| Formula | Space group | System | Method | Remark | Result |
|---|---|---|---|---|---|
| Nb2Sn3S10 | C2/m | sheet, 1 layer | TASK | - | computed smallest valence-to-conduction band gap at the same k-point 0.452 eV |
| CoNi3 | P-6m2 | (11-20) surface, 6.1 Å film | EAM (force field) | - | γ_surf 2.09 J/m2 |
| SrPbSe2 | R-3m | - | DFT-HSE06 | - | computed band-gap energy 2.14 eV |
| Ti4RhCo | P4/mmm | - | HISS | - | computed band-gap energy 0.00 eV |
| (11-20) ZnGaAsS surface | R3m | 9.8 Å slab | DFT-HSE06 | - | computed band-gap energy 2.36 eV |
| Zr2Si (dizirconium silicide) | I4/mcm | Zn replacing Zr (ZnZr), 1 out of 16 | optB86b-vdW | - | near-Fermi-level density of states (DOS, window half-width ≈ 0.4 eV) 0.667 states/eV per atom |
| Y5AuSe4 | I4/m | - | DFT-PBEsol | - | ΔEf -1.68 eV/atom |
| Mg2Sc2Ag3Zn | P-4m2 | Cd replacing Mg (CdMg), x_Cd = 25% | r²SCAN+D3(BJ) | - | near-Fermi-level density of states (DOS, window half-width ≈ 0.4 eV) 0.525 states/eV per atom |
| In6GaN7 | I-4m2 | - | GFN1-xTB (tight binding) | - | compression modulus 80 GPa |
| LaGa2Al4 | Cmmm | - | DFT-PBEsol | - | V/N 19.0 A^3/atom |
| Cd2ZnSeTe2 | I-4m2 | - | PET-MAD-S 1.6 (machine-learned potential) | - | V/N 30.8 A^3/atom |
| 6R-tantalum disulphide | R3m | - | r²SCAN+rVV10 | - | near-Fermi-level density of states (DOS, window half-width ≈ 0.4 eV) 0.503 states/eV per atom |
| Y2PtTe | R-3m | - | DFT-HSE06 | - | computed band-gap energy 0.00 eV |
| Nb3Au2 | - | slab model of the (110) surface, film thickness ~10 Å | DFT-PBEsol | - | near-Fermi-level density of states (DOS, window half-width ≈ 0.2 eV) 0.763 states/eV per atom |
| Pd7InBi2Te2 | I4/mmm | neutral Pd monovacancy (VPd) (10-fold site), 24-site supercell, all Δμ = 0 relative to the elemental phases | r²SCAN+SOC | doubtful: it includes the strain energy of another functional's geometry | formation enthalpy 1.03 eV |
| Ruddlesden-Popper distrontium titanate | I4/mmm | Ce replacing Sr (CeSr), 1 out of 10 | DFT-PBEsol | doubtful | M_tot per cell 0.875 μB; maximum atom-resolved spin moment 0.741 μB |
| (100) MoSn5 surface | I4/mcm | 10.7 Å slab | DFT-PBEsol | - | near-Fermi-level density of states (DOS, window half-width ≈ 0.2 eV) 0.609 states/eV per atom |
| ScRhCu4 | F-43m | Hf substituting for Sc, 1 in 4 | WC | - | near-Fermi-level density of states (DOS, window half-width ≈ 0.4 eV) 0.626 states/eV per atom |
| PdTl2F6 | Fm-3m | In replacing Tl (InTl), 1 out of 8 | DFT-HSE06 | - | computed widest DOS gap near the Fermi level EF 2.121 eV; computed energy separation between the highest filled and lowest empty states 2.121 eV |
| CsKZnSn | Ama2 | - | HSE03+SOC | - | computed smallest valence-to-conduction band gap at the same k-point 1.010 eV; orientationally averaged effective hole mass (harmonic average) 1.387 m_e |
| YHOSe | P21/m | - | SevenNet-l3i5+D3(BJ) (machine-learned potential) | - | compression modulus 56 GPa |
| Mg10Zn2Sc | P1 | dopants close together | DFT-r2SCAN | - | near-Fermi-level density of states (DOS, window half-width ≈ 0.4 eV) 0.382 states/eV per atom; binding energy Eb of the defect pair (negative for attraction) 0.151 eV |
| ZrS2I2 | P-1 | free-standing 2D crystal, 2L | rVV10 | - | ionization energy 6.03 eV |
| (001) Ti3Cu2Al4 surface | C2/m | 13.5 Å slab | HISS | - | electron work function 4.24 eV |